Computed values

Crystal; System; Method; Rh 3d5/2 core-level binding energy (CLBE, Fermi-level reference, aligned to one measured peak) [eV]; ΔE_B(Rh 3d5/2) relative to the substrate line [eV]
adsorbate-free Rh(111); "surface Rh atom (bonded to 9 Rh, and to O of the adsorbate; 0.1 Å above the adsorbate-free surface's top heavy atom) beside intact adsorbed H2O, coverage = 1.01/nm2"; PBEsol ΔSCF on r²SCAN+rVV10 geometries; 307.00; -0.22